Calculated properties

- Y2GeO5 in C2/c, #15: HSE theoretical smallest direct gap 5.844 eV
- Cd5Be2Se2Te5 in R3m: SevenNet-l3i5+D3(BJ) (machine-learned potential) volume 29.2 Å³ per atom